First-principles data

The reaction Mg-O-H* + SiH3(NiPr2) → Mg-O-SiH3* + HNiPr2 (next cycle's ligand exchange; following O-H* + MgCp2 → O-Mg(C5H5)* + CpH and then O-Mg(C5H5)* + H2O → O-Mg(OH)* + CpH; the grafted Mg is bonded to two O and one OH of the surface) on low-cristobalite SiO2(101) carrying 4.9 single (Q³) SiOH groups per 100 Å² (1.63 nm² cell) was studied in rev-vdW-DF2//r2SCAN+rVV10 (remark: r2SCAN+rVV10 missed its lab check on barriers; a higher saddle may lie on the way; the reference surface relaxed to a lower form; the starting fragment isn't quite the equation's; the surface rearranged as it relaxed), where its activation barrier (from the adsorbed state) equals 0.52 eV, its transition-state energy (relative to the separated reactants) equals -0.54 eV and its reverse barrier (from an intermediate) equals 0.19 eV.